First-principles data

In4Ga2As5Sb (P2), neutral Ga monovacancy (V(Ga)), 24-atom cell, chemical potentials of the pure elements | optPBE-vdW | formation energy: 2.7 eV